Q: What does r2SCAN+SOC give for SrO (P63/mmc)?
A: The energy relative to the rocksalt structure is 86.27 meV/atom.